First-principles data

At the r2SCAN+rVV10 level, WCl5 adsorbed on bare In0.5Ga0.5As(110) (coverage 0.69 per nm², intact) (remark: the gap nearly closes, so it's sensitive to the cell and method; the alloy is an ordered stand-in) shows a shortest Cl_ads–In_surf bond distance of 2.73 Å, a shortest W_ads–As_surf bond distance of 2.65 Å, a shortest Cl_ads–Ga_surf bond distance of 2.58 Å and a maximum change in W–Cl bond length upon adsorption of 0.195 Å.